First-principles data

1. Ba$_{3}$Fe$_{3}$O$_{8}$ (Amm2): r2SCAN+U Ba 5p electron count per atom (filled states) 5.9, mean energy of the filled barium 5p states measured from the Fermi level -11.65 eV, Fe 3d electron count per atom (filled states) 5.7, mean energy of the filled iron 3d states measured from the Fermi level -6.16 eV, O 2p electron count per atom (filled states) 5.2, mean energy of the filled oxygen 2p states measured from the Fermi level -2.99 eV
2. Ti8FeRh3 (P4/mmm): DFT (r2SCAN) lightness (L*) 83, CIELAB red-green coordinate a* -3, CIE b* 6, chroma in the CIE L*a*b* colour space 6
3. Sc$_{3}$Rh$_{2}$Pd (P4/mmm): DFT (r2SCAN) principal EFG component V$_{zz}$ at the Rh site 2.06 ×10²¹ V/m², Rh-site field-gradient asymmetry parameter 0.00
4. Pd9CuBi2 (P4/mmm): DFT (r2SCAN) lightness (L*) 85, CIELAB red-green coordinate a* -1, CIE b* 1, chroma in the CIE L*a*b* colour space 2